one-shot HSE06 on r2SCAN+rVV10 orbitals and geometries gives a substrate-free brookite-type TiO2 film ((100) orientation, 6 cation layers) (indexed using lattice constants 9.2 × 5.4 × 5.1 Å, uncoated, variable-cell relaxation in plane, as-cut area basis) (remark: not checked against measurements; the k-mesh can miss a band edge) an ionisation energy I (mean of top and bottom faces) of 8.83 eV.
r2SCAN+rVV10 gives a free-standing (010) film of 6 cation layers cut from polar orthorhombic (Pca21) Hf0.5Zr0.5O2 (polar axis c, Hf and Zr in alternate planes, at +1.5% biaxial strain, bare) (remark: not checked against measurements; it may have no barrier to the lower form; only metastable; the k-mesh can miss a band edge) an ionisation energy I (mean of top and bottom faces) of 7.40 eV, an EA (average of both surfaces) of 3.32 eV and a calculated band gap E_g (counting any surface states) of 4.08 eV.
r2SCAN+rVV10 gives a free-standing (010) film of 5 cation layers cut from β (C2/m) Ga2O3 (indexed on a 12.2 × 3.0 × 5.8 Å cell, bare) (remark: the same calculation in HSE06 missed its lab check; it may have no barrier to the lower form; only metastable; the k-mesh can miss a band edge) an ionization energy from the bulk VBM at the surface with the higher vacuum level of 8.45 eV and a depth of the bulk valence band maximum below the lower of the two surface vacuum levels of 7.68 eV.
r2SCAN+rVV10 predicts that a freestanding (111)-oriented HfO2 thin film 5 cation layers thick, cut from the ferroelectric orthorhombic Pca2_1 phase (c as the polar axis, uptake of 1 HF per surface in a 45 Å² cell) (remark: not checked against measurements; sensitive to the arrangement of H; the k-mesh can miss a band edge) has an ionization potential of the positively poled surface of 5.55 eV, an ionization potential of the negatively polarized surface of 7.74 eV, a χ (P⁺ surface) of 2.49 eV, a χ (P⁻ surface) of 4.68 eV and a calculated band gap E_g (counting any surface states) of 3.06 eV.
r2SCAN+rVV10 predicts that a free-standing (001) film of 6 cation layers cut from polar orthorhombic (Pca21) ZrO2 (polar axis c, with 4 H2O taken up on each face and 1 × (H⁺ taken off on the positive face and H⁺ added on the negative face) per 27 Å² cell) (remark: not checked against measurements; some molecules are loosely bound and turn easily; sensitive to the arrangement of H; the k-mesh can miss a band edge) has an ionization potential of the positively poled surface of 6.58 eV, an ionization potential of the negatively polarized surface of 6.80 eV, a χ (P⁺ surface) of 2.15 eV, a χ (P⁻ surface) of 2.37 eV and a calculated band gap E_g (counting any surface states) of 4.43 eV.
r2SCAN+rVV10 gives free-standing α-Al2O3 in the corundum structure (R-3c, (0001) slab, thickness = 8 cation layers) (top and bottom surfaces each with 1 × (3 O removed, 2 N put in their place) per 20 Å² in-plane cell, indices in the 4.8 × 4.8 × 13.0 Å basis) (remark: not checked against measurements; it may have no barrier to the lower form; only metastable; the k-mesh can miss a band edge) a surface ionization potential on the side where the vacuum level lies higher of 6.83 eV, an E_vac − E_VBM at the surface with the lower E_vac of 5.61 eV, an electron affinity referenced to the higher of the slab's two vacuum levels of 4.09 eV, an electron affinity E_ea of the termination with the lower vacuum energy of 2.88 eV and a calculated band gap E_g (counting any surface states) of 2.73 eV.